Simulation summary

Q: What does PBEsol give for Al2 Ba1 Sr1 (Cmcm)?
A: The energy of formation is -0.18 eV/atom.

Q: What does LDA give for Pu2TaRh9 (P-3m1)?
A: The energy of formation is -0.36 eV/atom.

Q: What does PET-OMat-S (machine-learned potential) give for diiron silicide (P-62m)?
A: The energy of formation is -0.32 eV/atom.
When Fe2Si (phase not stated) is measured, the formation enthalpy is -77.9 kJ/mol.

Task: estimate the SevenNet-l3i5 (machine-learned potential) result for Mn3FeAl2B4 (Cm).
Answer: energy of formation -0.49 eV/atom

Q: What does HSE06 give for Cd2 Mg1 S1 Se2 (P3m1) (remark: doubtful: it includes the strain energy of another functional's geometry)?
A: The energy of formation is -0.89 eV/atom.

Q: What does r²SCAN give for Al3 As6 B1 Ga2 (Cm)?
A: The energy of formation is -0.38 eV/atom.

Q: What does PET-OMat-S (machine-learned potential) give for Co3 Fe2 Mn2 (I4/mmm)?
A: The energy of formation is 0.05 eV/atom.

Task: estimate the PET-OMat-S (machine-learned potential) result for Co2 Ni4 Zr1 (I4/mmm).
Answer: energy of formation -0.21 eV/atom